Cr3Nb9S16 (P-6, hexagonal) by r2SCAN => density 4.63 g/cm³, energy above the lowest-energy combination of other phases 108 meV per atom, cohesion energy 5.29 eV/atom, electronic density of states at the Fermi level N(EF) 0.36 per eV per atom
AgTa3O8 (Ibam, orthorhombic) by r2SCAN => shear modulus 88 GPa, modulus of elasticity 234 GPa
La3Al8C8 (P-3m1) by r2SCAN => cell volume per atom 14.4 Å3/atom
orthorhombic BeSiN2 (Pna21), (010) surface by r2SCAN => E_vac − E_VBM (semilocal DFT) 7.04 eV, semi-local DFT electron affinity (EA) 1.24 eV
TlCaVO4 (Pnma, orthorhombic) by r2SCAN => cell volume per atom 14.8 Å3/atom
Y2TcRh5B2 (I4/mmm) by r2SCAN => density 9.15 g/cm³, energy above the lowest-energy combination of other phases 112 meV per atom, cohesion energy 6.06 eV/atom, electronic density of states at the Fermi level N(EF) 0.59 per eV per atom
Dy4IrAl (F-43m, cubic) by r2SCAN => ΔEf -0.62 eV/atom
Cs2BaSiO4 (P2_13, cubic) by HSE06 => calculated smallest direct gap 5.58 eV
Li2SrGe (Pmmn, orthorhombic) by r2SCAN => net magnetic moment μ 0.00 Bohr magnetons per atom
CrMn4Si2 (Ibam, orthorhombic) by r2SCAN => ΔEf -0.21 eV/atom
Zn2PtO4 (P4122) by HSE06 => calculated smallest direct gap 3.57 eV, calculated band-gap energy (incl. SOC) 3.51 eV, density 8.31 g/cm³, energy above the lowest-energy combination of other phases -34 meV per atom
K3Na5Ba4O8 (P-3m1) by r2SCAN+rVV10 => cell volume per atom 18.4 Å3/atom